When the ligand transfer F* + CCl4 → Cl* + CFCl3, which hands Cl to a top Hf atom (originally bonded to 6 F) on amorphous form of HfF$_4$ (1.39 nm² supercell) is calculated with rev-vdW-DF2//r²SCAN+rVV10 (remark: r2SCAN+rVV10 missed its lab check on barriers; one site of one small amorphous model; the saddle may be that of another motion), the E(TS) − E(adsorbed state) is 0.54 eV, the saddle-point energy relative to the separated reactants is 0.20 eV, the activation energy of the reverse reaction, measured from the adsorbed products is 0.20 eV and the overall barrier height with desorption, max(E$_j$ − E$_i$) for state j after state i is 0.54 eV.
We ran r2SCAN meta-GGA on the B$_{N}$-Mg$_{B}$ associate in h-boron nitride in P6$_3$/mmc (at the measured lattice, charge -1, atom: Mg with 3 N at 1.93 to 2.24 Å and 1 B at 2.31 Å, part of the defect) (remark: leaves out electrons in basins with no nucleus) and found that its ground-state partial charge on magnesium from Bader analysis is 1.61 e.
We ran r²SCAN+rVV10 on one H2 molecule in vitreous In$_2$O$_3$ (at one cell's bottleneck, in a ring of 4 In and 4 O atoms, centred 1.81 Å from the nearest atom of the undisturbed glass, closest contact H to O 1.89 Å, at the transition state) (remark: a learned potential made the glass; bonds of the glass change; for the intact gas, which may also react with the glass) and found that its harmonic vibrational frequency of the guest's highest mode with the glass atoms frozen is 4080 cm⁻¹, its 2nd highest harmonic vibrational wavenumber of the guest in the rigid glass is 1000 cm⁻¹, its ω$_{harm}$ of the guest (3rd highest mode, fixed host) is 870 cm⁻¹, its 4th highest harmonic frequency of the guest (host atoms fixed) is 750 cm⁻¹ and its 5th highest harmonic frequency of the guest (host atoms fixed) is 520 cm⁻¹.
When the B$_{Mg}$-Sc$_{Mg}$ associate in rocksalt magnesia (charge +2, Cs symmetry, local vibrational mode: the 3rd highest of 4, mostly of atoms other than the defect's B) is calculated with r2SCAN meta-GGA (remark: its lab check passed, but had no case like this), the isotopic shift Δν in the harmonic approximation (¹⁰B relative to ¹¹B at the B atom of the defect) is 2.3 cm⁻¹.